{"compound": "m-zirconia", "system": "O-site F neighboring an interstitial F atom (F_O–F_i), q = 0, 3-fold coordinated O site, host O–Zr bond lengths 2.05–2.16 Å", "method": "r2SCAN meta-GGA", "remark": "such values missed their lab check, which had only other elements", "Zr 3d E_B(defective) − E_B(pristine) in the initial-state picture for an atom 1.9 Å from the defect centre [eV]": 0.40, "Zr 3d E_B(defective) − E_B(pristine) in the initial-state picture for an atom 2.1 Å from the defect centre [eV]": 0.55, "Zr 3d E_B(defective) − E_B(pristine) in the initial-state picture for an atom 2.6 Å from the defect centre [eV]": 0.18, "Zr 3d E_B(defective) − E_B(pristine) in the initial-state picture for an atom 3.3 Å from the defect centre [eV]": 0.10, "Zr 3d E_B(defective) − E_B(pristine) in the initial-state picture for an atom 4.8 Å from the defect centre [eV]": 0.17}